Relaxed structures from a DFT study of an ordered alloy with Si on 1 of 8 P sites in InP (F-43m); neutral In8P7Si cell of symmetry F-43m, in tension along [111]

They can include metastable forms, forms that only their symmetry keeps from distorting, and reference structures, such as a clean host or a free molecule. Many lattices were held, and may come from another functional.

The crystal with its guest (In8P7Si), relaxed in r2SCAN with its tensile strain held at 1% and its other strains free:
{"group": "R3m", "cell": {"a": 8.355, "c": 20.732}, "sites": [["In", "3a", 0, 0, 0.0008], ["In", "3a", 0, 0, 0.5002], ["In", "9b", 0.0005, 0.5002, 0.0002], ["In", "9b", 0.1669, 0.3338, 0.834], ["P", "3a", 0, 0, 0.6246], ["P", "9b", 0.0011, 0.5005, 0.6245], ["P", "9b", 0.1671, 0.3342, 0.458], ["Si", "3a", 0, 0, 0.1243]]}

The crystal with its guest (In8P7Si), relaxed in r2SCAN with its tensile strain held at 2.5% and its other strains free:
{"group": "R3m", "cell": {"a": 8.32, "c": 21.039}, "sites": [["In", "3a", 0, 0, 0.4995], ["In", "3a", 0, 0, 0.9984], ["In", "9b", 0.0006, 0.5003, 0.4984], ["In", "9b", 0.1669, 0.3337, 0.3328], ["P", "3a", 0, 0, 0.3761], ["P", "9b", 0.001, 0.5005, 0.8759], ["P", "9b", 0.1673, 0.3347, 0.7093], ["Si", "3a", 0, 0, 0.8765]]}

The crystal with its guest (In8P7Si), relaxed in r2SCAN with its tensile strain held at 5% and its other strains free:
{"group": "R3m", "cell": {"a": 8.27, "c": 21.553}, "sites": [["In", "3a", 0, 0, 0.0025], ["In", "3a", 0, 0, 0.5007], ["In", "9b", 0.0003, 0.5001, 0.0009], ["In", "9b", 0.167, 0.3341, 0.8361], ["P", "3a", 0, 0, 0.6231], ["P", "9b", 0.0018, 0.5009, 0.6234], ["P", "9b", 0.1673, 0.3346, 0.4567], ["Si", "3a", 0, 0, 0.1224]]}

The crystal with its guest (In8P7Si), relaxed in r2SCAN with its tensile strain held at 7.5% and its other strains free:
{"group": "R3m", "cell": {"a": 8.229, "c": 22.066}, "sites": [["In", "3a", 0, 0, 0.4991], ["In", "3a", 0, 0, 0.9968], ["In", "9b", 0.0008, 0.5004, 0.4964], ["In", "9b", 0.1668, 0.3335, 0.3322], ["P", "3a", 0, 0, 0.3775], ["P", "9b", 0.0015, 0.5008, 0.8772], ["P", "9b", 0.1677, 0.3355, 0.7103], ["Si", "3a", 0, 0, 0.8784]]}

The crystal with its guest (In8P7Si), relaxed in r2SCAN with its tensile strain held at 10% and its other strains free:
{"group": "R3m", "cell": {"a": 8.2, "c": 22.579}, "sites": [["In", "3a", 0, 0, 0.0039], ["In", "3a", 0, 0, 0.5009], ["In", "9b", 0.0001, 0.5001, 0.0011], ["In", "9b", 0.167, 0.3341, 0.8375], ["P", "3a", 0, 0, 0.6221], ["P", "9b", 0.0026, 0.5013, 0.6229], ["P", "9b", 0.1676, 0.3352, 0.4558], ["Si", "3a", 0, 0, 0.1214]]}

The crystal with its guest (In8P7Si), relaxed in r2SCAN with its tensile strain held at 12.5% and its other strains free:
{"group": "R3m", "cell": {"a": 8.177, "c": 23.092}, "sites": [["In", "3a", 0, 0, 0.4995], ["In", "3a", 0, 0, 0.9956], ["In", "9b", 0.0004, 0.5002, 0.4955], ["In", "9b", 0.1667, 0.3334, 0.3326], ["P", "3a", 0, 0, 0.3781], ["P", "9b", 0.0021, 0.5011, 0.8775], ["P", "9b", 0.1683, 0.3365, 0.7105], ["Si", "3a", 0, 0, 0.8788]]}

The crystal with its guest (In8P7Si), relaxed in r2SCAN with its tensile strain held at 15% and its other strains free:
{"group": "R3m", "cell": {"a": 8.164, "c": 23.605}, "sites": [["In", "3a", 0, 0, 0.5002], ["In", "3a", 0, 0, 0.995], ["In", "9b", 0.1667, 0.3334, 0.3334], ["In", "9b", 0.1668, 0.3336, 0.8286], ["P", "3a", 0, 0, 0.378], ["P", "9b", 0.0026, 0.5013, 0.8771], ["P", "9b", 0.1687, 0.3374, 0.7103], ["Si", "3a", 0, 0, 0.8785]]}

The crystal with its guest (In8P7Si), relaxed in r2SCAN with its tensile strain held at 20% and its other strains free:
{"group": "R3m", "cell": {"a": 8.182, "c": 24.632}, "sites": [["In", "3a", 0, 0, 0.498], ["In", "3a", 0, 0, 0.989], ["In", "9b", 0.1687, 0.3373, 0.3433], ["In", "9b", 0.1695, 0.339, 0.8282], ["P", "3a", 0, 0, 0.3788], ["P", "9b", 0.0007, 0.5004, 0.8714], ["P", "9b", 0.1738, 0.3475, 0.7102], ["Si", "3a", 0, 0, 0.8748]]}

The crystal with its guest (In8P7Si), relaxed in r2SCAN with its tensile strain held at 18.75% and its other strains free:
{"group": "R3m", "cell": {"a": 8.165, "c": 24.375}, "sites": [["In", "3a", 0, 0, 0.5023], ["In", "3a", 0, 0, 0.9933], ["In", "9b", 0.167, 0.3339, 0.3365], ["In", "9b", 0.1676, 0.3353, 0.8287], ["P", "3a", 0, 0, 0.3773], ["P", "9b", 0.0035, 0.5018, 0.8753], ["P", "9b", 0.1701, 0.3402, 0.7094], ["Si", "3a", 0, 0, 0.8773]]}

The crystal with its guest (In8P7Si), relaxed in r2SCAN with its tensile strain held at 17.5% and its other strains free:
{"group": "R3m", "cell": {"a": 8.162, "c": 24.118}, "sites": [["In", "3a", 0, 0, 0.0062], ["In", "3a", 0, 0, 0.4988], ["In", "9b", 0.0004, 0.5002, 0.9978], ["In", "9b", 0.0014, 0.5007, 0.5048], ["P", "3a", 0, 0, 0.6222], ["P", "9b", 0.006, 0.503, 0.6235], ["P", "9b", 0.1682, 0.3364, 0.4574], ["Si", "3a", 0, 0, 0.1223]]}

The crystal with its guest (In8P7Si), relaxed in PBEsol with its tensile strain held at 1% and its other strains free:
{"group": "R3m", "cell": {"a": 8.314, "c": 20.63}, "sites": [["In", "3a", 0, 0, 0.4998], ["In", "3a", 0, 0, 0.9993], ["In", "9b", 0.0003, 0.5002, 0.4994], ["In", "9b", 0.1669, 0.3338, 0.3331], ["P", "3a", 0, 0, 0.3754], ["P", "9b", 0.0009, 0.5005, 0.8753], ["P", "9b", 0.1672, 0.3345, 0.7089], ["Si", "3a", 0, 0, 0.8757]]}

The crystal with its guest (In8P7Si), relaxed in PBEsol with its tensile strain held at 2.5% and its other strains free:
{"group": "R3m", "cell": {"a": 8.278, "c": 20.936}, "sites": [["In", "3a", 0, 0, 0.0014], ["In", "3a", 0, 0, 0.5005], ["In", "9b", 0.0004, 0.5002, 0.0006], ["In", "9b", 0.1669, 0.3338, 0.8349], ["P", "3a", 0, 0, 0.6239], ["P", "9b", 0.0014, 0.5007, 0.624], ["P", "9b", 0.1672, 0.3344, 0.4574], ["Si", "3a", 0, 0, 0.1234]]}

The crystal with its guest (In8P7Si), relaxed in PBEsol with its tensile strain held at 5% and its other strains free:
{"group": "R3m", "cell": {"a": 8.225, "c": 21.447}, "sites": [["In", "3a", 0, 0, 0.0024], ["In", "3a", 0, 0, 0.5008], ["In", "9b", 0.0002, 0.5001, 0.0011], ["In", "9b", 0.1671, 0.3341, 0.8362], ["P", "3a", 0, 0, 0.6229], ["P", "9b", 0.0018, 0.5009, 0.6234], ["P", "9b", 0.1674, 0.3348, 0.4566], ["Si", "3a", 0, 0, 0.1222]]}

The crystal with its guest (In8P7Si), relaxed in PBEsol with its tensile strain held at 7.5% and its other strains free:
{"group": "R3m", "cell": {"a": 8.181, "c": 21.958}, "sites": [["In", "3a", 0, 0, 0.4991], ["In", "3a", 0, 0, 0.9969], ["In", "9b", 0.001, 0.5005, 0.4962], ["In", "9b", 0.1667, 0.3334, 0.332], ["P", "3a", 0, 0, 0.3777], ["P", "9b", 0.0019, 0.5009, 0.8773], ["P", "9b", 0.1677, 0.3355, 0.7104], ["Si", "3a", 0, 0, 0.8786]]}

The crystal with its guest (In8P7Si), relaxed in PBEsol with its tensile strain held at 10% and its other strains free:
{"group": "R3m", "cell": {"a": 8.149, "c": 22.468}, "sites": [["In", "3a", 0, 0, 0.0037], ["In", "3a", 0, 0, 0.501], ["In", "9b", 0, 0.5, 0.0014], ["In", "9b", 0.1671, 0.3341, 0.8377], ["P", "3a", 0, 0, 0.6218], ["P", "9b", 0.0025, 0.5013, 0.6227], ["P", "9b", 0.1677, 0.3354, 0.4556], ["Si", "3a", 0, 0, 0.1211]]}

The crystal with its guest (In8P7Si), relaxed in PBEsol with its tensile strain held at 12.5% and its other strains free:
{"group": "R3m", "cell": {"a": 8.122, "c": 22.979}, "sites": [["In", "3a", 0, 0, 0.0042], ["In", "3a", 0, 0, 0.5008], ["In", "9b", 0.1668, 0.3335, 0.3346], ["In", "9b", 0.167, 0.334, 0.8382], ["P", "3a", 0, 0, 0.6215], ["P", "9b", 0.0031, 0.5015, 0.6226], ["P", "9b", 0.1679, 0.3359, 0.4555], ["Si", "3a", 0, 0, 0.1209]]}

The crystal with its guest (In8P7Si), relaxed in PBEsol with its tensile strain held at 15% and its other strains free:
{"group": "R3m", "cell": {"a": 8.103, "c": 23.49}, "sites": [["In", "3a", 0, 0, 0.0048], ["In", "3a", 0, 0, 0.5001], ["In", "9b", 0.1667, 0.3334, 0.8385], ["In", "9b", 0.1668, 0.3336, 0.334], ["P", "3a", 0, 0, 0.6215], ["P", "9b", 0.0039, 0.5019, 0.6227], ["P", "9b", 0.1682, 0.3364, 0.4557], ["Si", "3a", 0, 0, 0.121]]}

The crystal with its guest (In8P7Si), relaxed in PBEsol with its tensile strain held at 20% and its other strains free:
{"group": "R3m", "cell": {"a": 8.11, "c": 24.511}, "sites": [["In", "3a", 0, 0, 0.0074], ["In", "3a", 0, 0, 0.4975], ["In", "9b", 0.0009, 0.5005, 0.996], ["In", "9b", 0.0021, 0.501, 0.5054], ["P", "3a", 0, 0, 0.6223], ["P", "9b", 0.0086, 0.5043, 0.6236], ["P", "9b", 0.1689, 0.3378, 0.4583], ["Si", "3a", 0, 0, 0.1228]]}

The crystal with its guest (In8P7Si), relaxed in PBEsol with its tensile strain held at 17.5% and its other strains free:
{"group": "R3m", "cell": {"a": 8.099, "c": 24.0}, "sites": [["In", "3a", 0, 0, 0.0057], ["In", "3a", 0, 0, 0.499], ["In", "9b", 0.0008, 0.5004, 0.5054], ["In", "9b", 0.1667, 0.3334, 0.3324], ["P", "3a", 0, 0, 0.6217], ["P", "9b", 0.0055, 0.5027, 0.6231], ["P", "9b", 0.1686, 0.3371, 0.4565], ["Si", "3a", 0, 0, 0.1216]]}

The crystal with its guest (In8P7Si), relaxed in PBEsol with its tensile strain held at 19.38% and its other strains free:
{"group": "R3m", "cell": {"a": 8.102, "c": 24.384}, "sites": [["In", "3a", 0, 0, 0.5023], ["In", "3a", 0, 0, 0.9935], ["In", "9b", 0.1668, 0.3336, 0.3357], ["In", "9b", 0.1674, 0.3348, 0.8281], ["P", "3a", 0, 0, 0.3777], ["P", "9b", 0.0044, 0.5022, 0.8759], ["P", "9b", 0.1701, 0.3402, 0.7098], ["Si", "3a", 0, 0, 0.8779]]}

The crystal with its guest (In8P7Si), relaxed in PBEsol with its tensile strain held at 18.75% and its other strains free:
{"group": "R3m", "cell": {"a": 8.1, "c": 24.256}, "sites": [["In", "3a", 0, 0, 0.0064], ["In", "3a", 0, 0, 0.4987], ["In", "9b", 0.0003, 0.5002, 0.9978], ["In", "9b", 0.0014, 0.5007, 0.5054], ["P", "3a", 0, 0, 0.6218], ["P", "9b", 0.0067, 0.5034, 0.6232], ["P", "9b", 0.1686, 0.3373, 0.4572], ["Si", "3a", 0, 0, 0.1221]]}

The crystal with its guest (In8P7Si), relaxed in RPBE with its tensile strain held at 1% and its other strains free:
{"group": "R3m", "cell": {"a": 8.516, "c": 21.127}, "sites": [["In", "3a", 0, 0, 0.0007], ["In", "3a", 0, 0, 0.5002], ["In", "9b", 0.0005, 0.5002, 0.0002], ["In", "9b", 0.1669, 0.3338, 0.8339], ["P", "3a", 0, 0, 0.6247], ["P", "9b", 0.001, 0.5005, 0.6245], ["P", "9b", 0.1671, 0.3341, 0.4581], ["Si", "3a", 0, 0, 0.1243]]}

The crystal with its guest (In8P7Si), relaxed in RPBE with its tensile strain held at 2.5% and its other strains free:
{"group": "R3m", "cell": {"a": 8.485, "c": 21.44}, "sites": [["In", "3a", 0, 0, 0.4996], ["In", "3a", 0, 0, 0.9986], ["In", "9b", 0.0006, 0.5003, 0.4986], ["In", "9b", 0.1669, 0.3338, 0.3329], ["P", "3a", 0, 0, 0.3759], ["P", "9b", 0.0009, 0.5004, 0.8758], ["P", "9b", 0.1673, 0.3347, 0.7092], ["Si", "3a", 0, 0, 0.8765]]}

The crystal with its guest (In8P7Si), relaxed in RPBE with its tensile strain held at 5% and its other strains free:
{"group": "R3m", "cell": {"a": 8.44, "c": 21.963}, "sites": [["In", "3a", 0, 0, 0.0024], ["In", "3a", 0, 0, 0.5006], ["In", "9b", 0.0003, 0.5002, 0.0007], ["In", "9b", 0.167, 0.3339, 0.8359], ["P", "3a", 0, 0, 0.6233], ["P", "9b", 0.0018, 0.5009, 0.6236], ["P", "9b", 0.1672, 0.3344, 0.4569], ["Si", "3a", 0, 0, 0.1225]]}

The crystal with its guest (In8P7Si), relaxed in RPBE with its tensile strain held at 7.5% and its other strains free:
{"group": "R3m", "cell": {"a": 8.404, "c": 22.486}, "sites": [["In", "3a", 0, 0, 0.003], ["In", "3a", 0, 0, 0.5006], ["In", "9b", 0.0003, 0.5001, 0.0007], ["In", "9b", 0.167, 0.3339, 0.8367], ["P", "3a", 0, 0, 0.6229], ["P", "9b", 0.0022, 0.5011, 0.6233], ["P", "9b", 0.1673, 0.3347, 0.4565], ["Si", "3a", 0, 0, 0.1218]]}

The crystal with its guest (In8P7Si), relaxed in RPBE with its tensile strain held at 10% and its other strains free:
{"group": "R3m", "cell": {"a": 8.377, "c": 23.009}, "sites": [["In", "3a", 0, 0, 0.0036], ["In", "3a", 0, 0, 0.5004], ["In", "9b", 0.0001, 0.5001, 0.0006], ["In", "9b", 0.1668, 0.3337, 0.8372], ["P", "3a", 0, 0, 0.6226], ["P", "9b", 0.0027, 0.5014, 0.6233], ["P", "9b", 0.1675, 0.335, 0.4562], ["Si", "3a", 0, 0, 0.1216]]}

The crystal with its guest (In8P7Si), relaxed in RPBE with its tensile strain held at 12.5% and its other strains free:
{"group": "R3m", "cell": {"a": 8.361, "c": 23.532}, "sites": [["In", "3a", 0, 0, 0.5], ["In", "3a", 0, 0, 0.9959], ["In", "9b", 0.1667, 0.3335, 0.8293], ["In", "9b", 0.1668, 0.3336, 0.3333], ["P", "3a", 0, 0, 0.3773], ["P", "9b", 0.0019, 0.501, 0.8768], ["P", "9b", 0.1683, 0.3366, 0.71], ["Si", "3a", 0, 0, 0.8785]]}

The crystal with its guest (In8P7Si), relaxed in RPBE with its tensile strain held at 17.5% and its other strains free:
{"group": "R3m", "cell": {"a": 8.361, "c": 24.578}, "sites": [["In", "3a", 0, 0, 0.0066], ["In", "3a", 0, 0, 0.4975], ["In", "9b", 0.0011, 0.5005, 0.9958], ["In", "9b", 0.0026, 0.5013, 0.5039], ["P", "3a", 0, 0, 0.6237], ["P", "9b", 0.0069, 0.5035, 0.6245], ["P", "9b", 0.168, 0.336, 0.4589], ["Si", "3a", 0, 0, 0.1231]]}

The crystal with its guest (In8P7Si), relaxed in RPBE with its tensile strain held at 15% and its other strains free:
{"group": "R3m", "cell": {"a": 8.352, "c": 24.055}, "sites": [["In", "3a", 0, 0, 0.0052], ["In", "3a", 0, 0, 0.499], ["In", "9b", 0.0005, 0.5003, 0.9984], ["In", "9b", 0.0013, 0.5007, 0.5041], ["P", "3a", 0, 0, 0.623], ["P", "9b", 0.0048, 0.5024, 0.6238], ["P", "9b", 0.1678, 0.3356, 0.4573], ["Si", "3a", 0, 0, 0.1221]]}

The crystal with its guest (In8P7Si), relaxed in RPBE with its tensile strain held at 16.25% and its other strains free:
{"group": "R3m", "cell": {"a": 8.354, "c": 24.317}, "sites": [["In", "3a", 0, 0, 0.0059], ["In", "3a", 0, 0, 0.4988], ["In", "9b", 0.0009, 0.5004, 0.9971], ["In", "9b", 0.0021, 0.5011, 0.5041], ["P", "3a", 0, 0, 0.623], ["P", "9b", 0.006, 0.503, 0.624], ["P", "9b", 0.1678, 0.3356, 0.4581], ["Si", "3a", 0, 0, 0.1226]]}
